We ran SG4 on Sc2AlGa in Amm2 (remark: doubtful: the cell and its end members may not have kept one structure) and found that its formation energy referenced to the Cmcm phases of ScGa and ScAl is 5.639 meV/atom.